1. β-Si3N4(0001) with a mixed termination of 6.0 NH and 6.0 F per nm², etch step (*N)2SiF2 + HF(g) → (*N)SiF3 + *NH (HF breaking the Si-N back bond; once the site has reacted with 1 HF; the site also has a dative bond to *NH2), lateral cell size: 1.50 nm²: HSE06-D3(BJ)//r²SCAN+rVV10 (remark: not checked against measurements; a lower adsorbed state, with the proton already passed, may exist) adsorption energy before reaction (negative if bound) -0.34 eV